MACE-MPA-0 (machine-learned potential) gives SnSi2O6 in C2 (+1.2% biaxial strain in the (010) plane) an energy relative to the unstrained structure of 1.220 meV atom⁻¹ and an average in-plane stress (tensile positive) of 1.068 GPa.

PET-MAD-S 1.6 (machine-learned potential) predicts that ordered Sn0.25Si0.75 in Pmn2_1 (+1.8% shear strain between [010] and [100]) has an energy relative to the unstrained structure of 0.690 meV atom⁻¹ and a shear component of the stress tensor of 0.545 GPa.

r2SCAN+rVV10 predicts that GaS in R-3m (+2.4% biaxial strain in the (0001) plane) has an energy relative to the unstrained structure of 10.79 meV atom⁻¹ and an average in-plane stress (tensile positive) of 3.191 GPa.

EAM (force field) predicts that CoFe in Imma (+0.8% biaxial strain in the (001) plane) has an energy relative to the unstrained structure of 1.567 meV atom⁻¹ and an average in-plane stress (tensile positive) of 2.701 GPa.

r2SCAN gives Ba2ZrSnO6 in P4/mmm (+1% uniaxial strain along [100], other dimensions held) an energy relative to the unstrained structure of 1.122 meV atom⁻¹ and a longitudinal stress in uniaxial tension (+) or compression (−) of 2.896 GPa.

PBE+D3(BJ) predicts that Se in P3_121 (+2% biaxial strain in the (0001) plane) has an energy relative to the unstrained structure of 1.514 meV atom⁻¹ and an average in-plane stress (tensile positive) of 0.534 GPa.

r2SCAN gives ZrSnO4 in C2 (+1% biaxial strain in the (001) plane) an energy relative to the unstrained structure of -0.038 meV atom⁻¹ and an average in-plane stress (tensile positive) of 0.198 GPa.

MACE-MPA-0 (machine-learned potential) gives ordered PbHf0.5Ti0.5O3 in P4mm (+1.6% biaxial strain in the (001) plane, other dimensions held) an energy relative to the unstrained structure of 7.017 meV atom⁻¹ and an average in-plane stress (tensile positive) of 4.895 GPa.

MACE-MPA-0 (machine-learned potential) gives MnGeO4 in Cmmm (+1.5% shear strain between [001] and [010]) an energy relative to the unstrained structure of 0.935 meV atom⁻¹ and a shear component of the stress tensor of 2.073 GPa.

MACE-MPA-0 (machine-learned potential) predicts that PdNi3 in Cmmm (-1.2% biaxial strain in the (100) plane) has an energy relative to the unstrained structure of 3.985 meV atom⁻¹ and an average in-plane stress (tensile positive) of -4.415 GPa.

optB88-vdW predicts that ordered TiPtGe0.5Si0.5 in R3m (+1.6% biaxial strain in the (0001) plane) (remark: doubtful: it includes the strain energy of another functional's geometry) has an energy relative to the unstrained structure of 7.075 meV atom⁻¹.

PBEsol predicts that SnSi2Ge3 in I-4m2 (+0.75% biaxial strain in the (001) plane) has an energy relative to the unstrained structure of 0.926 meV atom⁻¹ and an average in-plane stress (tensile positive) of 0.910 GPa.

SevenNet-l3i5 (machine-learned potential) gives a 2D sheet of MoTe2 (+4.5% uniaxial strain in its plane, at right angles to a shortest lattice vector) an energy relative to the unstrained structure of 9.298 meV atom⁻¹ and a uniaxial stress (tension positive) of 1.812 N/m.

PET-OMat-S (machine-learned potential) gives ordered Sr0.5Ca0.5Mg2 in P6_3mc (-4.5% biaxial strain in the (0001) plane) an energy relative to the unstrained structure of 25.67 meV atom⁻¹ and an average in-plane stress (tensile positive) of -3.414 GPa.

MACE-MPA-0 (machine-learned potential) gives TiNiSi4 in R-3m (-0.5% uniaxial strain along [11-20]) an energy relative to the unstrained structure of 0.141 meV atom⁻¹ and a longitudinal stress in uniaxial tension (+) or compression (−) of -0.608 GPa.

PBEsol predicts that NiAlF5 in C2/m (+1.6% biaxial strain in the (001) plane) (remark: doubtful) has an energy relative to the unstrained structure of 3.970 meV atom⁻¹.

PET-OMat-S (machine-learned potential) predicts that SrScCu10 in P6/mmm (-3% uniaxial strain along [0001]) has an energy relative to the unstrained structure of 5.317 meV atom⁻¹ and a longitudinal stress in uniaxial tension (+) or compression (−) of -3.771 GPa.

CHGNet 0.3.0 (machine-learned potential) predicts that a 2D sheet of WTe2 (+1.6% biaxial strain in its plane) has an energy relative to the unstrained structure of 2.887 meV atom⁻¹ and an average in-plane stress σ2D (+ tensile, − compressive) of 0.706 N/m.

PET-MAD-S 1.6 (machine-learned potential) gives CsAgO in I4/mmm (+2% biaxial strain in the (001) plane) an energy relative to the unstrained structure of 2.917 meV atom⁻¹ and an average in-plane stress (tensile positive) of 0.819 GPa.

vdW-DF-cx predicts that tetragonal BaO2 in I4/mmm (-2% biaxial strain in the (110) plane) has an energy relative to the unstrained structure of 7.417 meV atom⁻¹ and an average in-plane stress (tensile positive) of -3.813 GPa.

PBE+D3(BJ) predicts that Nb3Br8 in R-3m (-1% biaxial strain in the (0001) plane) has an energy relative to the unstrained structure of 2.176 meV atom⁻¹ and an average in-plane stress (tensile positive) of -1.300 GPa.

r2SCAN predicts that PbSi5N8 in R-3m (+4.5% biaxial strain in the (0001) plane) has an energy relative to the unstrained structure of 71.08 meV atom⁻¹ and an average in-plane stress (tensile positive) of 24.82 GPa.

MACE-MPA-0 (machine-learned potential) gives TiSi2O6 in C222 (+1.5% biaxial strain in the (001) plane, other dimensions held) an energy relative to the unstrained structure of 5.126 meV atom⁻¹ and an average in-plane stress (tensile positive) of 3.368 GPa.

PET-OMAD-S (machine-learned potential) gives NaNbS2 in P6_3/mmc (-3% biaxial strain in the (10-10) plane) an energy relative to the unstrained structure of 16.02 meV atom⁻¹ and an average in-plane stress (tensile positive) of -5.110 GPa.

SevenNet-0 (machine-learned potential) gives InS in I4/mcm (+1.5% uniaxial strain along [001]) an energy relative to the unstrained structure of 1.075 meV atom⁻¹ and a longitudinal stress in uniaxial tension (+) or compression (−) of 0.891 GPa.

PBE gives Mg3Al2N4 in C2/c (+1% biaxial strain in the (100) plane) an energy relative to the unstrained structure of 1.560 meV atom⁻¹ and an average in-plane stress (tensile positive) of 2.294 GPa.

CHGNet 0.3.0+D3(BJ) (machine-learned potential) gives In3GaN4 in Pm (+1.5% biaxial strain in the (001) plane, other dimensions held) an energy relative to the unstrained structure of 4.896 meV atom⁻¹ and an average in-plane stress (tensile positive) of 3.463 GPa.

EAM (force field) predicts that AlCu in P4/mmm (-0.75% uniaxial strain along [110]) (remark: doubtful: it relaxed to a cell whose proportions differ from the given one's by over 8%) has an energy relative to the unstrained structure of 0.240 meV atom⁻¹ and a longitudinal stress in uniaxial tension (+) or compression (−) of -0.802 GPa.

PBEsol predicts that MnFe2Ni3 in Pmmm (-3.6% biaxial strain in the (100) plane) (remark: doubtful) has an energy relative to the unstrained structure of 39.24 meV atom⁻¹.

SevenNet-0+D3(BJ) (machine-learned potential) gives BiSbTe3 in R3m (+1.5% shear strain between [11-20] and [1-100]) an energy relative to the unstrained structure of 0.353 meV atom⁻¹ and a shear component of the stress tensor of 0.232 GPa.

r2SCAN gives ordered In0.5Ga0.5P0.75Sb0.25 in Amm2 (-2.4% uniaxial strain along [100]) an energy relative to the unstrained structure of 4.615 meV atom⁻¹ and a longitudinal stress in uniaxial tension (+) or compression (−) of -2.493 GPa.

MACE-MPA-0+D3(BJ) (machine-learned potential) predicts that LaYAl2O6 in R32 (+5.4% shear strain between [1-100] and [0001]) has an energy relative to the unstrained structure of 8.844 meV atom⁻¹ and a shear component of the stress tensor of 5.449 GPa.